At the B3LYP+D3(BJ)-ATM level, Mg3Zn2O5 [R-3m] shows a calculated smallest direct gap of 4.392 eV.
According to PBE+D3, orthorhombic zinc silicon nitride [Pna21, orthorhombic] (-1% strain applied along the [001] axis) has a volume of 10 Å³ per atom.